Simulation summary

| crystal | space group | theory | remark | result |
|---|---|---|---|---|
| monoclinic CuCoS₂ | P2₁/m | r²SCAN shifted to the HSE06 gap | - | refractive index at long wavelengths 3.32; electronic permittivity 11.0; refractive index at 589 nm 4.55; birefringence at long wavelengths 0.074; birefringence at 589 nm 0.506; onset of direct absorption at 1 per μm 2.06 eV |
| tetragonal Y₂MgAu₄Al₃ | P4̄m2 | DFT (r2SCAN) | - | states at the Fermi level 0.49 per eV per atom |
| tetragonal La₂Pd₃SnGe₄ | P4̄m2 | DFT (r2SCAN) | - | reflectance (450 nm) 50 %; reflectance (550 nm) 52 %; reflectance (633 nm) 56 %; reflectance (650 nm) 54 % |
| ScBr3 | R-3 | r²SCAN+rVV10 | - | field gradient Vzz (Sc) -0.064 ×10²¹ V/m²; field gradient's asymmetry (Sc) 0.00; quadrupole coupling size (Sc) 0.342 MHz; highest NQR line (Sc) 0.073 MHz; field gradient Vzz (Br) -12.7 ×10²¹ V/m²; field gradient's asymmetry (Br) 0.19 |
| tetragonal Cu₂MgMnS₄ | I4̄2m | DFT (r2SCAN) | - | interband ε2 (3 eV) 4.1; interband ε2 (5 eV) 2.7 |
| LiRh(SO4)2 | C2/m | DFT (r2SCAN) | - | energy above hull 0.0 meV/atom; cohesive energy 4.43 eV/atom; density 3.79 g/cm³ |
| YPt2Sn | P63/mmc | DFT (r2SCAN) | - | colour CIELAB (L*) 71; colour CIELAB (a*) 8; colour CIELAB (b*) 10; colour CIELAB (C*) 13 |
| monoclinic Ti₄Cu₃Zn₂ | C2/m | DFT (r2SCAN) | metallic, and in good metals electrons carry most of the heat | bulk over shear modulus 2.59; longitudinal sound speed 5.37 km/s; transverse sound speed 2.71 km/s; mean sound speed 3.04 km/s; Debye temperature 372 K; minimum lattice thermal conductivity 1.0 W/(m K) |
| Y4Ag3In2 | C2/m | DFT (r2SCAN) | - | width of hyperbolic range 0.00 eV; mean interband ε2 from 800 to 2500 nm 33 |
| trigonal CsSrSbBr₆ | P312 | r²SCAN+rVV10 | - | hole mass (in the ab plane) 17 m_e; hole mass (along c) 13 m_e |
| orthorhombic InNbTeO₅(TeO₃) | Pca2₁ | r²SCAN + spin-orbit coupling | - | valence spin splitting 0.00 meV; conduction spin splitting 21 meV; conduction spin splitting coefficient α 0.31 eV Å |
| orthorhombic Mg₄In₃Bi₄ | Immm | r²SCAN+rVV10 | - | interband ε2 (3 eV) 20; interband ε2 (5 eV) 4.3 |
| orthorhombic Ag₁₄AuBi | Amm2 | DFT (r2SCAN) | - | states at the Fermi level 0.28 per eV per atom |
| EuTh4As5 | C2/m | r²SCAN+rVV10 | - | electrons per atom (filled shells, As 4s) 1.4; band centre from the Fermi level (filled shells, As 4s) -10.89 eV; electrons per atom (filled shells, As 4p) 3.7; band centre from the Fermi level (filled shells, As 4p) -3.00 eV |
| C15H17NO | P21 | hybrid DFT (HSE06) | - | calculated least direct gap 4.89 eV; calculated band gap with spin-orbit coupling 4.83 eV |
| monoclinic Hf₂Zr₃Rh₂ | C2/m | DFT (r2SCAN) | - | interband ε2 (3 eV) 12; interband ε2 (5 eV) 11 |